Computed values

| Formula | Space group | Method | Density ρ [g/cc] | Decomposition energy ΔEd (compound minus competing phases) [meV atom⁻¹] | Cohesive energy (E_coh) [eV atom⁻¹] |
|---|---|---|---|---|---|
| Ca3La2N4 | C2/m | r²SCAN | 4.38 | 16 | 4.89 |